Computed values

We ran RPBE on r2SCAN geometries on Ca on Ti's site in TiN (space group Fm-3m) (rich limits set by the pure elements or spontaneous vacancies, ignoring other compounds) (remark: not checked against measurements) and found that its Ca impurity formation energy in the Ti-rich limit, referenced to bulk Ca is 1.26 eV and its Ca impurity formation energy in the N-rich limit, referenced to bulk Ca is -0.51 eV.

When the etch step (*Ge)SiCl3 + *Ge-Cl → *Ge + *Ge + SiCl4(g) (SiCl4 leaving, with a neighbour's Cl; once the site has reacted with 2 Cl2) on Si0.5Ge0.5(100)-(2×1), with one Cl on each dimer atom (at the Si that starts bonded to Cl at 2.07, Cl at 2.07, Cl at 2.08, Cl at 2.68 and Ge at 2.55 Å, whose 2.55 Å bond breaks, 1.22 nm² cell) is calculated with HSE06-D3(BJ)//r2SCAN+rVV10 (remark: r2SCAN+rVV10 missed its lab check on barriers; includes the strain of a crowded layer; one random arrangement of the alloy), the reaction barrier is 0.33 eV and the maximum energy increase from any state to any later state along the reaction path, counting desorption is 0.39 eV.

When an O atom (neighbours Ga at 1.94 Å (which has 5 O), Zn at 1.94 Å (4 O), In at 2.03 Å (5 O)) in amorphous In-Ga-Zn oxide (In:Ga:Zn = 3:2:1) (defect-free, quenched sample 3, 1 eV broadening, energy scale calibrated to ZnO's measured peak) is calculated with r2SCAN with half a core hole (remark: such values missed their lab check; a learned potential made the glass), the O K-edge absorption onset at a cross section of 0.25 Mb is 531.60 eV, the O K-edge XAS centroid (528–548 eV) is 538.92 eV, the O K-edge XAS peak position (1st of 3 peaks) is 534.7 eV, the hν at the 2nd of 3 O K-edge absorption maxima is 536.6 eV and the O K-edge XANES peak position (peak 3 of 3) is 538.1 eV.

We ran r2SCAN + harmonic transition-state theory on a Si dangling bond (backed by three Si, a centre of the Pb family) near the interface of SiO<sub>2</sub> on Si<sub>0.75</sub>Ge<sub>0.25</sub>(110) with the in-plane lattice parameter of the Si<sub>0.75</sub>Ge<sub>0.25</sub> fixed to that of Si (0.7 Å into the Si0.75Ge0.25 from interface 2, total charge 0, reaction: Si-H + H2O → Si-OH + H2) (remark: one path at one site in one model; the bonds that change differ from those named; the reactants have a lower arrangement; only H's modes are counted, with one too many at the saddle; no tunnelling; not checked against measurements) and found that its hydrogen/deuterium rate ratio of the forward reaction at 125 °C is 1.8 and its hydrogen/deuterium rate ratio of the forward reaction at 400 °C is 1.4.

We ran r2SCAN+rVV10 on the band of the Mo-Si stretch of Si bonded to Mo and three Si (mixed with the motion of the slab's own bonds; one mode per cell) at the reacting site after the step Si-H* + Mo(NtBu)2(NMe2)2 → Si-Mo(NtBu)2(NMe2)* + HNMe2 on H-saturated Si(100)-2×1 (two H per dimer, one on each Si) (cell covering 1.2 square nanometres) (remark: the product may have lower forms) and found that its harmonic wavenumber is 391 1/cm.

When an S atom (bonded to 2 O, and to O of the surface) of intact adsorbed SO2 on amorphous HfO<sub>2</sub> with 6.7 OH groups/nm² (surface coverage 0.84 nm⁻²) is calculated with r2SCAN+rVV10 (remark: one small patch, and a learned potential made the glass), the minimum S–O bond length is 1.47 Å, the largest bonded S–O distance is 1.53 Å, the S(adsorbate)-O(surface) bond distance is 1.68 Å and the Δz above the uppermost heavy atom of the adsorbate-free surface is -0.9 Å.

We ran HSE06 on Ga<sub>Si</sub>–K<sub>i</sub> in alpha-quartz SiO<sub>2</sub> (charge +1, spin 1/2, about C1 symmetry, nucleus: Si with 4 O at 1.59 to 1.69 Å, 1.69 Å from the atom with the most spin) (remark: HSE06, which gave the structure, may spread the hole too far; the isotropic part lacks core polarization) and found that its isotropic hyperfine constant a(²⁹Si) is 26.2 MHz and its anisotropic ²⁹Si hyperfine constant b (A∥ = a + 2b) is -0.78 MHz.

When an ordered monolayer of the thiol C7H8S (R-SH → RS* + ½ H2, R = benzyl) on bare Cu(100) surface (molecular coverage 4.51 nm⁻², 2 per periodic cell) is calculated with r2SCAN+rVV10 on rev-vdW-DF2 geometries (remark: this kind of calculation missed its lab check; without the metal adatoms that real thiolates bind; such changes were mostly too negative), the coating-induced work function change is -1.39 eV.

We ran r2SCAN on the In<sub>P</sub> defect in zinc-blende InP (space group F-43m) (charge-state-specific ground-state geometry) and found that its principal value of the isotropic elastic dipole tensor, P, for q = +1 and E<sub>F</sub> = E<sub>VBM</sub> (positive = expansive) is 8.6 eV.

When solid C9H27B3N6 (SMILES CN(C)B1N(C)B(N(C)C)N(C)B(N(C)C)N1C) (crystal of discrete molecules packed in P-1, 2 f.u. in the primitive cell) is calculated with r2SCAN+rVV10//rev-vdW-DF2 (remark: the same calculation in rev-vdW-DF2 missed its lab check on differences between like compounds; melting and decomposition are ignored), the decimal logarithm of the saturated vapour pressure in Pa at 25 °C is -3.8, the decimal logarithm of the saturated vapour pressure in Pa at 75 °C is -0.8, the decimal logarithm of the saturated vapour pressure in Pa at 125 °C is 1.5, the decimal logarithm of the saturated vapour pressure in Pa at 175 °C is 3.2 and the subl. temp. (VP = 1 mmHg) is 416 K.

We ran r2SCAN on Ge<sub>Al</sub>–Zn<sub>Al</sub> in wurtzite AlN (space group P6<sub>3</sub>mc) (defect charge of 0) (remark: such values missed their lab check) and found that its initial-state N 1s BE shift vs. pristine bulk (one atom, 1.2 Å from defect center) is 0.54 eV, its initial-state N 1s BE shift vs. pristine bulk (one atom, 2.4 Å from defect center) is 0.95 eV, its initial-state ΔBE(N 1s) w.r.t. perfect crystal (one atom at r = 2.5 Å from defect center, 3rd highest value of 3 site types at this r) is -0.45 eV, its N 1s BE shift vs. defect-free bulk in the initial-state approximation (single atom 2.5 Å from the defect centre, 2nd highest in value of 3 environments at this distance) is -0.37 eV, its initial-state N 1s core-level binding-energy shift relative to the perfect crystal (single atom 2.5 Å from the defect center, highest value among 3 inequivalent sites at that distance) is 0.93 eV and its initial-state N 1s BE shift vs. pristine bulk (one atom, 3.3 Å from defect center) is 0.88 eV.

When HCOOH* → HCO* + OH* on Mo(110) precovered with 5.3 I atoms/nm² (1.12 nm² of surface per periodic cell) is calculated with r2SCAN+rVV10//rev-vdW-DF2 (remark: the same calculation in rev-vdW-DF2 missed its lab check on clean surfaces' barriers; the layer rearranges into a higher form than its reference, and a lower one may exist; any barrier to entering the layer is left out), the E<sub>TS</sub> relative to the gas-phase reactant is -0.78 eV.